Calculated properties

At the r²SCAN+rVV10 level, the band of the rock of CH3 bonded to Si (the highest in wavenumber of 3 such; 3 modes per cell) at the reacting site before the step O-SiMe3* + AlMe2(OiPr) → O-AlMe(OiPr)* + SiMe4 (earlier: SiMe3(NMe2) binds at O-H and loses NMe2 as HNMe2) on α-cristobalite SiO2(101) with 4.9 single silanols per nm² (1.6 nm² cell) (remark: such values missed their lab check in r2SCAN+rVV10) shows a harmonic wavenumber (intensity-weighted mean) of 857 cm-1 and a harmonic wavenumber with D in place of H of 753 cm-1.
At the HSE06+rVV10 on r²SCAN+rVV10 geometries level, one cadmium atom on free-standing monolayer 1H-MoSe₂ with a vacancy of one molybdenum and three of its selenium neighbours (cut from the upper face) (remark: not checked against measurements; leaving the opening costs more) shows a barrier to pass through the sheet from where it lands (from above) of 0.24 eV.
At the rev-vdW-DF2 level, the band of the umbrella of CH3 bonded to S (one mode per cell) at the reacting site after the step OH* + MeSO3H → O3SMe* + H2O on hydroxyl-terminated monoclinic HfO₂(1̄11) with 2.3 terminal and 2.3 bridged OH per nm² (1.3 nm² cell) (remark: not checked against measurements; the product may have lower forms) shows an infrared intensity (per cell, field normal to the surface) of 10 km/mol.
At the LAK on r²SCAN geometries level, an O atom (bonded to 2 In and 2 Zn; 2.79 Å from the defect) at an O vacancy with one H 3.7 Å away (charge +1; as H on metal; the missing O was bonded to 3 In and 2 Zn; the metals nearest to the vacant site are Zn at 2.2 Å, In at 2.2 Å, In at 2.3 Å, In at 2.5 Å and Zn at 2.5 Å) in amorphous In-Ga-Zn oxide (In:Ga:Zn = 2:1:3) (remark: such values missed their lab check; a learned potential made the glass) shows a quadrupole coupling C_Q of ¹⁷O of -3.15 MHz.
According to r²SCAN+rVV10 on rev-vdW-DF2 geometries, an ordered monolayer of the alkyne C6H10 (R-C≡CH → RCC* + ½ H2, R = butyl) on (111) face of bare platinum (remark: this kind of calculation missed its lab check; at one density or more, includes a rearrangement of the surface) has a packing density with the lowest energy per molecule (out of 3.75, 4.28 and 5) of 4.28 molecules/nm².
At the r2SCAN meta-GGA level, an O atom (bonded to 2 In and 1 Zn; 3.50 Å from the defect) at an O vacancy holding two H (charge +2; as one H on metal and a hydroxyl; the missing O was bonded to 3 In; nearest metals In at 1.9 Å, In at 2.3 Å, In at 2.7 Å, Zn at 3.3 Å and Zn at 3.4 Å) in amorphous In-Zn-O with In:Zn = 1:1 (remark: such values missed their lab check; a learned potential made the glass; includes a lasting rearrangement of the glass) shows a quadrupole coupling C_Q of ¹⁷O of 5.24 MHz and a field-gradient asymmetry η of 0.17.
According to PBEsol ΔSCF on r²SCAN+rVV10 geometries, a C atom (bonded to 2 H and 2 C) of intact adsorbed (3-dimethylaminopropyl)dimethylindium on amorphous InGaZnO4 with 6.9 OH per nm² (coverage 0.86 per nm²) (remark: not checked against measurements; one small patch, and a learned potential made the glass; the surface is metastable, as it has a lower form; partly dissociated, with a bond stretched by over 18%; a bond of the surface opens) has a core-level C 1s binding-energy shift (relative to C bonded to 2 H and 2 C in gaseous InMe2(dmp)) of -0.89 eV.
At the r2SCAN meta-GGA level, the silicon-germanium pair (Si_Zr–Ge_Zr) in m-zirconium dioxide (charge 0) shows a Bader charge of O (one atom 2.9 Å from the defect's centre, the higher in value of 2 sorts there) of -1.34 e, a Bader charge of O (one atom 3.2 Å from the defect's centre) of -1.30 e, a Bader charge of O (one atom 3.5 Å from the defect's centre, the lower in value of 2 sorts there) of -1.48 e, a Bader charge of O (one atom 3.5 Å from the defect's centre, the higher in value of 2 sorts there) of -1.29 e, a Bader charge of O (one atom 3.7 Å from the defect's centre) of -1.32 e and a Bader charge of Zr (one atom 4.1 Å from the defect's centre) of 2.66 e.
According to HSE06 hybrid DFT, the gallium-gold pair (Ga_Si–Au_Si) in silicon (charge +1, spin 1/2, about Cs symmetry, nucleus: Si with 3 Si at 2.34 to 2.36 Å and 1 Au at 2.42 Å, with the most spin) has a net spin on the atom (in its Voronoi cell) of 0.224 electrons, a net s spin on the atom (in its PAW sphere) of 0.009 electrons, a net p spin on the atom (in its PAW sphere) of 0.090 electrons and a net d spin on the atom (in its PAW sphere) of 0.001 electrons.
At the DD-r²SCAN level, iron in an interstitial position (Feᵢ) in zircon-type hafnium silicate (in the lowest form on its migration path) (remark: the supercell may bias an open shell's anisotropy; not checked against measurements) shows a lowest principal value of the elastic dipole (positive if it expands the crystal) (charge 0) of 9.5 eV, a middle principal value of the elastic dipole (positive if it expands the crystal) (charge 0) of 12.4 eV and a highest principal value of the elastic dipole (positive if it expands the crystal) (charge 0) of 15.2 eV.
At the r²SCAN+rVV10//rev-vdW-DF2 level, the reaction Ru(cymene)(chd)* → Ru(cymene)* + chd* on Ru(10-15) precovered with 5.9 O per nm² (1.69 nm² cell, chd: 1,3-cyclohexadiene, cymene: p-cymene) (remark: the same calculation in rev-vdW-DF2 missed its lab check on clean surfaces' barriers; the layer rearranges into a higher form than its reference, and a lower one may exist; an adsorbate's ring lies on the surface, and has nearly left its metal; an adsorbed state may be short-lived; it may split as it lands; the barrier may be far too high, as the path may not begin at the reactant's lowest pose; the search may have missed a lower arrangement of the layer) shows an activation barrier from the adsorbed reactant of 0.72 eV.
According to rev-vdW-DF2, the reaction (CH3)2NNH2* → N(CH3)2* + NH2* on Rh(111) precovered with 1.3 hfac per nm² (1.57 nm² cell, hfac: hexafluoroacetylacetonate) (remark: this method missed its lab check on clean surfaces' barriers) has an activation barrier from the adsorbed reactant of 0.62 eV.
According to RPBE on r²SCAN+rVV10 geometries, a ferroelectric Pca2_1 Hf₀.₅Zr₀.₅O₂(001) film sandwiched between O-terminated IrO₂(100) electrodes under short-circuit conditions (8 cation planes thick, ordered alloy, rutile IrO2 strained to fit the film, abrupt single-domain model, polarization counted from cubic fluorite, with 1/2 N added for each outermost cation at its top interface, polarized toward the top interface) (remark: not checked against measurements) has an out-of-plane electric field in the film (negative if it opposes the polarization) of -4.1 MV/cm.
At the DD-r²SCAN level, interstitial Al in α-Al2O3 (R-3c) (net spin 1 μB at charge +2 and 0 μB at charge +1) (remark: one charge is never the lowest (negative U); from an extrapolated curve; such barriers missed their lab check, and real ones can be far lower) shows a classical capture barrier from the configuration-coordinate curves (electron capture at charge +2) of 0.08 eV.
According to LAK, La replacing Hf in the TiN(001) / a-HfO₂ / TiN(001) stack (5.4 Å from the electrode's outer plane at interface 1, in the amorphous HfO2, at a site bonded to 6 O, 8.6×10¹³ per cm²) (remark: one site in one model) has a charge state at the electrode's Fermi level of -1 e, a number of Bader electrons that the electrode gains from the defect of -0.46 and a Bader charge of the La atom of 2.17 e.
According to RPBE//r²SCAN+rVV10, the etch step Br2(g) → Br (on a further Ge) + Br (on a further Ge), with the surface's Ge-Ge and Ge-Ge parted, and Ge-H formed (the first reaction of Br2 near the Ge-Ge back bond of (*Ge)GeBr3) on Ge(111), with one H on each top Ge atom (1.25 nm² cell) (remark: r2SCAN+rVV10 missed its lab check on barriers; a lower path may exist; another bond may react more easily) has an activation barrier (from the adsorbed state) of 0.71 eV, a transition-state energy (relative to the separated reactants) of 0.96 eV, a reverse barrier of 0.68 eV and an overall barrier (largest rise from any state to a later one) of 0.96 eV.
At the PBEsol on rescaled r²SCAN geometries level, the V_N–P complex in zirconium nitride (No. 225) (P next to 6 Zr) (remark: not checked against measurements) shows a binding energy of interstitial P to the vacancy (positive if they attract, without zero-point energy) of 5.75 eV and a binding energy of interstitial P to the vacancy (positive if they attract, with zero-point energy from r2SCAN) of 5.75 eV.
At the PBEsol on HSE06 geometries level, the nitrogen-nitrogen pair (N_O–N_O) in anatase titanium dioxide (No. 141) (charge +1, spin 1/2, about Cs symmetry, nucleus: Ti with 5 O at 1.93 to 2.01 Å and 1 N at 2.05 Å, 2.05 Å from the atom with the most spin) (remark: not checked against measurements; this charge is never the stable one) shows a quadrupole coupling eQVzz/h of ⁴⁷Ti of 14.8 MHz.
According to rev-vdW-DF2, an ordered monolayer of the phosphonic acid C10H6F17O3P (R-PO(OH)2 → RPO3H* + ½ H2, R = 1H,1H,2H,2H-perfluorodecyl) on (110) face of bare copper (3.72 molecules per nm², 2 per cell) has a number of gauche bonds in the tails of 0 per cell, a mean number of bonds to the surface of 3 per molecule and a mean bond length from the molecule's O to the surface's Cu of 2.07 Å.
According to HSE06 hybrid DFT, the nitrogen-germanium pair (Nᵢ–Ge_Ga) in gallium nitride (net spin 1 μB at charge +1 and 0 μB at charge 0) (remark: the carrier changes its orbital on the way; from an extrapolated curve; such barriers missed their lab check, and real ones can be far lower) has a classical capture barrier from the configuration-coordinate curves (hole capture at charge 0) of 0.27 eV.
At the r²SCAN-D4//ωB97X-D3(BJ) level, the gas-phase CpH elimination CpRh(CO)2 + CH₃SH → Rh(CH₃S)(CO)₂ + HCp (remark: the same calculation in ωB97M-V missed its lab check on transition metals' reaction enthalpies) shows a reaction enthalpy at 298 K of 100.1 kJ/mol.
According to r²SCAN with half a core hole, an O atom (neighbours Ga at 1.85 Å (which has 5 O), Ga at 1.87 Å (4 O), Ga at 1.98 Å (5 O)) in amorphous In-Ga-O with In:Ga = 1:5 (defect-free, quenched sample 5, 1 eV broadening, energy scale calibrated to ZnO's measured peak) (remark: such values missed their lab check; a learned potential made the glass) has an onset of the O K-edge absorption (where the cross-section reaches 0.25 Mb) of 532.69 eV, a centroid of the O K-edge absorption (over 528 to 548 eV) of 539.51 eV, a peak energy of the O K-edge absorption (1st of 2 peaks) of 535.3 eV and a peak energy of the O K-edge absorption (2nd of 2 peaks) of 541.2 eV.
At the CCSD(T)//ωB97X-D3(BJ) level, HfI₄ + SiH₂Cl₂ → HfHI₃ + SiHCl₂I (gas-phase ligand exchange) (remark: not checked against measurements) shows a reaction enthalpy at 298 K of 121.8 kJ/mol.
At the HSE06 hybrid DFT level, S-decorated O vacancy near the interface of amorphous Al₂O₃ on amorphous In₃GaZn₂O₈ (0.4 Å into the amorphous Al2O3 from interface 1) (remark: one site in one model; a metastable level; the glass itself may hold the carrier; this method missed its lab check) shows a transition level above valence band of amorphous In3GaZn2O8 (+3/+2) of 0.89 eV.
At the LAK on r²SCAN geometries level, an O atom (bonded to 1 In and 3 Zn; 3.11 Å from the defect) at an O vacancy holding one H (charge +1; as H on metal; the missing O was bonded to 3 Zn; nearest metals Zn at 1.7 Å, Zn at 1.8 Å, Zn at 2.7 Å, Zn at 2.9 Å and Zn at 3.2 Å) in amorphous In-Zn-O with In:Zn = 1:2 (remark: such values missed their lab check; a learned potential made the glass) shows a quadrupole coupling C_Q of ¹⁷O of 1.16 MHz.
At the r2SCAN meta-GGA level, cobalt (No. 194) (in shear on (0001) along [2-1-10], other stresses relaxed) (remark: not checked against measurements; this functional wrongly puts hcp cobalt above fcc, which may make its peak early; in PBEsol an instability sets in before the peak) shows an engineering shear strain at the peak stress of 10.5 %.
According to transition-state theory with Eckart tunneling on ωB97M-V//ωB97X-D3(BJ), the gas-phase proton-transfer reaction MoO₂F₂ + H₂O₂ → MoO₂(OOH)F + HF (remark: this method missed its lab check on rates) has a log10 of the rate constant in cm³ molecule⁻¹ s⁻¹ (100 °C, high-pressure limit) of -18.6, a log10 of the rate constant in cm³ molecule⁻¹ s⁻¹ (200 °C, high-pressure limit) of -17.8, a log10 of the rate constant in cm³ molecule⁻¹ s⁻¹ (300 °C, high-pressure limit) of -17.2 and a log10 of the rate constant in cm³ molecule⁻¹ s⁻¹ (400 °C, high-pressure limit) of -16.7.
At the DFT (PBEsol) level, diffusion of the pair of substitutional Ru and a vacancy on Ni sites along the Σ5 (310)[001] symmetric tilt grain boundary in CsCl-type NiAl (remark: not checked against measurements; a lower path may exist) shows a migration barrier (along [001]) of 2.54 eV, a migration barrier (along [1-30]) of 4.35 eV, a migration barrier in the easiest direction minus the bulk's of -0.86 eV and a migration barrier in the easiest direction minus the bulk's, plus the segregation energy of -1.21 eV.
At the HSE06 hybrid DFT level, Ni on Ti's site in tetragonal SrTiO3 (I4/mcm) (net spin 0 μB at charge 0 and 1 μB at charge -1) (remark: one charge is never the lowest (negative U); depends on the cell's size; may include a distortion of the host itself; such energies were too low in their lab check) shows a vertical emission energy if radiative (electron capture at charge 0) of 1.20 eV and a vertical photoionization energy (hole release from charge 0) of 2.15 eV.
At the HSE06 hybrid DFT level, lanthanum substituting for zirconium (La_Zr) in zircon (ZrSiO₄) (charge 0, spin 1/2, about C1 symmetry, nucleus: O with 1 Si at 1.65 Å and 1 Zr at 2.11 Å, with the most spin) (remark: the defect's images may have set the spin's place) shows a principal ¹⁷O hyperfine value (smallest in size) of 33.4 MHz, a principal ¹⁷O hyperfine value (middle in size) of 34.4 MHz, a principal ¹⁷O hyperfine value (largest in size) of -238 MHz and a core-polarization part of the isotropic ¹⁷O hyperfine coupling of 76.7 MHz.
At the r2SCAN meta-GGA level, Li migration by the vacancy mechanism in MoC (P-6m2) (on Mo's site, paired with a vacancy of Mo) shows a Bader charge of Li (at the transition state) of 0.86 e, a magnetic moment of Li (at the transition state) of 0 μB, a relaxation volume (at the transition state) of -0.1 Å³, a shortest Li-C distance (at the transition state) of 2.24 Å and a shortest Li-Mo distance (at the transition state) of 2.77 Å.
According to r²SCAN on HSE06 geometries, Zn on Ga's site next to Zn on Ga's site in β-Ga2O3 (C2/m) (charge -1, spin 1/2, on the Ga site with 4 O at a mean 1.84 Å and the Ga site with 4 O at a mean 1.84 Å, about Cs symmetry, nucleus: Ga with 6 O at 1.89 to 2.11 Å, 3.54 Å from the atom with the most spin) (remark: the isotropic part lacks core polarization; in a test radical the isotropic part was over 25% off the all-electron value) has an isotropic ⁶⁹Ga hyperfine coupling a of -6.39 MHz and an axial ⁶⁹Ga hyperfine coupling b (A∥ = a + 2b) of 0.44 MHz.